DFT results

an O vacancy with added 2 H near the interface of SiO2 on the polar faces of 4H-SiC, 3.1 Å into the amorphous SiO2 from interface 1, the Si face, (0001), of 4H-SiC against SiO2 / r2SCAN meta-GGA (remark: one site in one model; not checked against measurements) / energy required to remove 2 H as free atoms, with the charge staying at +2: 6.27 eV / binding energy (positive if bound) relative to 2 free H atoms (Fermi level at the VBM of 4H-SiC): 6.27 eV
ordered Hf0.5Zr0.5O2 (space group Pc), La-on-Hf substitution, spin state with total moment 1 μB for defect charge 0 and 0 μB for defect charge -1 / HISS (remark: the same atoms are lower as another defect; such values missed their lab check) / PL FWHM (0 K, electron capture, initial charge 0): 0.57 eV
bixbyite In2O3 (space group Ia-3), Zr on In's site next to a vacancy of In, charge -1, spin 1/2, on the In site with 6 O at a mean 2.18 Å and the In site with 6 O at a mean 2.19 Å, about C1 symmetry, nucleus: O with 4 In at 2.14 to 2.27 Å, 2.67 Å from the atom with the most spin / DD-PBE0 on HSE06 geometries (remark: this charge is never the stable one) / isotropic ¹⁷O hyperfine constant A_iso: -3.56 MHz / uniaxial hyperfine constant b of the oxygen-17 nucleus (A∥ = a + 2b): -7.61 MHz / e²qQ/h for ¹⁷O: 1.66 MHz / Voronoi spin population of the atom: 0.039 electrons
β-phase Si3N4 (0001) surface with areal densities of 6.0 NH2/nm² and 6.0 NH/nm², band of the C-C stretch of CH bonded to two C (mixed with the bend of CH bonded to two C; the 2nd highest in wavenumber of 3 such; one mode per cell) at the reacting site after the step N-H* + SiPh(OMe)3 → N-SiPh(OMe)2* + MeOH, cell area 1.5 nm² / rev-vdW-DF2 (remark: such values missed their lab check in r2SCAN+rVV10; the product may have lower forms) / harmonic wavenumber: 1292 1/cm